{"compound": "vacuum-separated Hf0.5Zr0.5O2 (101) slab containing 8 cation planes and constructed from the non-centrosymmetric orthorhombic structure (space group Pca2_1)", "system": "spontaneous polarization along c, Hf and Zr on alternating atomic planes, positive surface decorated with Cl⁻ and negative surface with H⁺, each at 1 per 37 Å²", "method": "r2SCAN+rVV10", "remark": "not checked against measurements; sensitive to the arrangement of H; the k-mesh can miss a band edge", "depth of the bulk conduction band minimum below the vacuum level of the positive polar face [eV]": 2.94, "E_vac − E_CBM(bulk) at the negative polar face [eV]": 1.59}
{"compound": "vacuum-separated ZrO2 (001) slab containing 6 cation planes and constructed from the non-centrosymmetric orthorhombic structure (space group Pca2_1)", "system": "polar c axis, 27 Å² surface cell with 4 H2O adsorbed per face and 1 H⁺ moved from the P+ face to the P− face", "method": "one-shot HSE06 on r2SCAN+rVV10 orbitals and geometries", "remark": "not checked against measurements; some molecules are loosely bound and turn easily; sensitive to the arrangement of H; the k-mesh can miss a band edge", "depth of the bulk conduction band minimum below the vacuum level of the positive polar face [eV]": 1.69, "E_vac − E_CBM(bulk) at the negative polar face [eV]": 1.91}
{"compound": "free-standing (001) slab of monoclinic (P21/c) HfO2 with 6 cation layers", "system": "with 1 × (2 N in place of 3 O) per side per cell, in-plane cell area 26 Å²", "method": "HSE06 on r2SCAN+rVV10 geometries", "remark": "not checked against measurements; the k-mesh can miss a band edge", "EA (bulk band edge, mean of both faces) [eV]": 3.15}